DFT results

We ran PBEsol on LiIrAl2 in Fm-3m and found that its DOS near E_F (about ±0.2 eV) is 0.388 states/eV per atom and its ⟨v_F⟩ is 7.792 10⁵ m/s.